hybrid DFT (HSE06) predicts that monoclinic ZrNbVGe6 (No. 3) has a theoretical E_g of 0.00 eV.
hybrid DFT (HSE06) predicts that the (100) face of tetragonal Ni4Cu3Zn (No. 139) (thickness t = 7.9 Å) has a theoretical E_g of 0.00 eV.
HISS gives a sheet of Ti2PSe2 (R-3m) (2 layers) a theoretical E_g of 0.00 eV.
r2SCAN+SOC gives the (010) face of monoclinic V4W5 (No. 12) (thickness t = 6.5 Å) a theoretical E_g of 0.00 eV.
hybrid DFT (HSE06) predicts that the (110) face of orthorhombic CaMgAuIn (No. 36) (thickness t = 8.2 Å) has a theoretical E_g of 0.00 eV.
hybrid DFT (HSE06) gives the (11-20) face of trigonal NaIrS2 (No. 164) (thickness t = 7.3 Å) a theoretical E_g of 1.25 eV.
hybrid DFT (HSE06) gives monoclinic Ba2Mg2BiAsH2 (No. 11) a theoretical E_g of 1.52 eV.
hybrid DFT (HSE06) gives the (100) face of anti-K2NiF4-type K4OBr2 (thickness t = 12.8 Å) a theoretical E_g of 2.01 eV.
HSE06+D3 gives orthorhombic InAlS2Se (No. 36) a theoretical E_g of 2.67 eV.
hybrid DFT (HSE06) gives Fr2NiH4 (I4/mmm) a theoretical E_g of 2.51 eV.
hybrid DFT (HSE06) predicts that the (100) surface of TiAl3N4 (I4/mmm) (8.2 Å film) has a theoretical E_g of 0.00 eV.
HSE12s+SOC predicts that a (110) film of La3AuZn2 (about 8 Å thick, with Hg for the outermost Au) has a theoretical E_g of 0.00 eV.